HSEsol predicts that KMg2AlTe4 in P3121 has a magnetic moment of 0.00 Bohr magnetons per atom. LDA gives LiNdPb6 in Fm-3m (remark: 4f moments left out) a magnetic moment of 0.00 Bohr magnetons per atom. r2SCAN gives YZnAl in Cmcm a magnetic moment of 0.00 Bohr magnetons per atom. r2SCAN gives Sm3Bi in I-4 (remark: 4f moments left out) a magnetic moment of 0.10 Bohr magnetons per atom. r2SCAN predicts that ZrMoP in Pnma has a magnetic moment of 0.00 Bohr magnetons per atom. r2SCAN gives Ir2Pt2B in P6_3/mmc a magnetic moment of 0.00 Bohr magnetons per atom. r2SCAN gives LiGd2MoO6 in P-1 a magnetic moment of 0.00 Bohr magnetons per atom. r2SCAN+U gives PbCoF6 in R-3 a magnetic moment of 0.00 Bohr magnetons per atom. r2SCAN predicts that Ce3Ni13B2 in P6/mmm has a magnetic moment of 0.01 Bohr magnetons per atom. PBE0 gives MgHfF6 in P312 a magnetic moment of 0.00 Bohr magnetons per atom. r2SCAN+rVV10 predicts that Ba2ScGaTe5 in Cmc2_1 has a magnetic moment of 0.00 Bohr magnetons per atom. r2SCAN predicts that NaIO4 in P21212 has a magnetic moment of 0.00 Bohr magnetons per atom. r2SCAN gives LiAuF2 in R-3m a magnetic moment of 0.00 Bohr magnetons per atom. r2SCAN gives Dy2MgGe2 in P4/mbm (remark: 4f moments left out) a magnetic moment of 0.00 Bohr magnetons per atom. PBE gives Ca6Pb2Sn in P-3m1 a magnetic moment of 0.00 Bohr magnetons per atom. r2SCAN+U predicts that LiMnCrF6 in P-42_1m has a magnetic moment of 0.00 Bohr magnetons per atom. In the lab, LiMnCrF6 (phase not stated) shows a saturation moment per atom of 0.456 μB (4.2 K). r2SCAN predicts that CrCuAlSi in P4/nmm has a magnetic moment of 0.00 Bohr magnetons per atom. HSE06 gives chalcopyrite BeSiN2 in I-42d a magnetic moment of 0.00 Bohr magnetons per atom. r2SCAN gives YCo3Ni2 in P6/mmm a magnetic moment of 0.96 Bohr magnetons per atom. r2SCAN gives UTa4C5 in I4/m a magnetic moment of 0.00 Bohr magnetons per atom. r2SCAN predicts that Ruddlesden-Popper Sr3Mo2O7 has a magnetic moment of 0.02 Bohr magnetons per atom. r2SCAN+U gives BiFeO3 in I2_13 a magnetic moment of 0.00 Bohr magnetons per atom. In experiments on BiFeO3 (perovskite), the saturation moment per atom is 0.01 μB (in a saturating field, 5 K, weak ferromagnetism of canted antiferromagnet, epitaxial film, SQUID magnetometry). r2SCAN+rVV10 gives Rb6AlSb3 in P2_1/m a magnetic moment of 0.00 Bohr magnetons per atom. HSE06 predicts that α-FeSO4 in Cmcm has a magnetic moment of 0.00 Bohr magnetons per atom. r2SCAN predicts that Ra3AsI3 in Pmmm has a magnetic moment of 0.00 Bohr magnetons per atom. r2SCAN gives NiIr in P63/mmc a magnetic moment of 0.71 Bohr magnetons per atom. r2SCAN+U gives Cs2CrCl6 in Fm-3m (remark: the magnetic order is undecided) a magnetic moment of 0.22 Bohr magnetons per atom. r2SCAN gives Nb3W2Ge3 in C2/m a magnetic moment of 0.00 Bohr magnetons per atom. r2SCAN+rVV10 predicts that AgCuF4 in P2_1/c has a magnetic moment of 0.33 Bohr magnetons per atom. BEEF-vdW predicts that ThCr2Si2-type BaPd2As2 has a magnetic moment of 0.00 Bohr magnetons per atom. PBE0 gives CrAsO4 in I4_1md a magnetic moment of 0.00 Bohr magnetons per atom. r2SCAN predicts that KCoW2O8 in P-3m1 has a magnetic moment of 0.00 Bohr magnetons per atom.